Task: estimate the r2SCAN result for α-quartz germania (shear strain of +2.25% between the [1-100] and [11-20] directions).
Answer: strain energy per atom 0.416 meV/atom and shear stress component 0.436 GPa

Q: What does r2SCAN give for orthorhombic H2HfSe (Pmn21, orthorhombic) (uniaxial [100] strain of +2%)?
A: The strain energy per atom is 3.127 meV/atom and the uniaxial stress (tension positive) is 4.113 GPa.

Q: What does PET-OMat-S (machine-learned potential) give for orthorhombic LaPd4Zn (Cmmm, orthorhombic) (-3% (100) biaxial strain)?
A: The strain energy per atom is 21.27 meV/atom and the direction-averaged in-plane stress σip (positive for tension) is -6.255 GPa.

Q: What does GAM give for rhombohedral Ge7Si3 (R3m, rhombohedral) (+2% (0001) biaxial strain)?
A: The strain energy per atom is 8.277 meV/atom and the direction-averaged in-plane stress σip (positive for tension) is 3.058 GPa.

Task: estimate the PET-MAD-S 1.6 (machine-learned potential) result for tetragonal Al2As2InP (I-4m2, tetragonal) (uniaxial [110] strain of -2%).
Answer: strain energy per atom 1.986 meV/atom and uniaxial stress (tension positive) -1.296 GPa

Task: estimate the PBEsol result for tetragonal CdTe4Zn3 (P-4m2, tetragonal) (-0.8% (001) biaxial strain).
Answer: strain energy per atom 0.698 meV/atom and direction-averaged in-plane stress σip (positive for tension) -0.480 GPa

Q: What does rVV10 give for TiSnPtS6 (P3m1) (+1.8% shear strain between [1-100] and [11-20]) (remark: doubtful: the cells may differ in a second way, such as a distortion that only some of them made, so their differences needn't come from the stated change)?
A: The strain energy per atom is 0.902 meV/atom.

Task: estimate the PBEsol result for hexagonal CCsFO3Sr (P-6m2, hexagonal) ((11-20) biaxial strain, ε∥ = +1.5%, ε⊥ = 0).
Answer: strain energy per atom 2.568 meV/atom and direction-averaged in-plane stress σip (positive for tension) 1.524 GPa

Task: estimate the SevenNet-l3i5 (machine-learned potential) result for BaYF5 (P4/mmm) (-2.25% biaxial strain in the (001) plane).
Answer: strain energy per atom 9.315 meV/atom and direction-averaged in-plane stress σip (positive for tension) -4.686 GPa

Task: estimate the PBEsol result for wurtzite InP (P63mc) (+0.5% uniaxial strain along [1-100]).
Answer: strain energy per atom 0.145 meV/atom and uniaxial stress (tension positive) 0.439 GPa

Q: What does r2SCAN give for trigonal magnesium oxide (P3m1, trigonal) (shear strain of +3.6% between the [1-100] and [11-20] directions)?
A: The strain energy per atom is 2.316 meV/atom and the shear stress component is 1.739 GPa.

Task: estimate the PBEsol result for tetragonal Al2GaN3 (I4/mmm, tetragonal) (-0.8% (001) biaxial strain).
Answer: strain energy per atom 1.656 meV/atom and direction-averaged in-plane stress σip (positive for tension) -3.746 GPa